We ran PW91 on a 2D sheet of GeO and found that its E_vac − E_VBM is 5.2 eV.
In experiments on MgSiO3 (R-3), the density is 3.81 g/cm³ (ilmenite type, from unit cell) and a = 4.72, c = 13.52 Å (ilmenite). When akimotoite (MgSiO3) (space group R-3, no. 148) is calculated with GGA-PBEsol, the ρ is 3.767 g/cm³, the mean nearest-neighbour distance is 1.818 angstrom, the lattice constant a is 4.748 angstrom, the cell length c is 13.60 angstrom and the min. NN distance for Mg is 1.997 angstrom.